Simulation summary

Compound & System & Functional & Remark & Result \\
\hline
bare RuAl(110) & As atom (in AsH; bonded to H, and to 2 Ru and Al of the surface) of reacted AsH3 (split into AsH (on Al and Ru) and 2 × H (on Ru)), coverage 1.00 per nm² & r2SCAN+rVV10 & other products may be lower & bond length As-H 1.57 Å; bond length As-Ru (to the surface) 2.44 Å; bond length As-Al (to the surface) 2.65 Å; height above the adsorbate-free surface's top heavy atom 2.0 Å \\
bare Ge(100) in the p(2×2) buckled-dimer reconstruction & As atom (in AsH2; bonded to 2 H, and to Ge of the surface) of reacted AsH3 (split into AsH2 (on Ge) and H (on Ge)), surface concentration Γ = 0.78 nm⁻² & r2SCAN+rVV10 & other products may be lower & bond length As-H 1.52 Å; bond length As-Ge (to the surface) 2.46 Å; height above the adsorbate-free surface's top heavy atom 1.8 Å \\
GaAs(110) with coadsorbed OH and H, one on each first-layer Ga and As atom, respectively & surface As atom (bonded to H and 3 Ga; 1.6 Å below the surface's top heavy atom; one of 6 alike) & r2SCAN+rVV10 & the surface is metastable, as it has a lower form & bond length As-H 1.50 Å; shortest bond length As-Ga 2.44 Å; longest bond length As-Ga 2.45 Å \\